Simulation summary

With r²SCAN+rVV10, we obtain for HfZrH<sub>4</sub> (C2/m, No. 12) an electronic DOS in a window of about ±0.2 eV centered on the Fermi energy of 0.178 states/eV per atom.
With LDA, we obtain for Ag<sub>2</sub>F(11-20) (P-3m1, No. 164) (t<sub>film</sub> = 5.8 Å) an electronic DOS in a window of about ±0.2 eV centered on the Fermi energy of 0.167 states/eV per atom.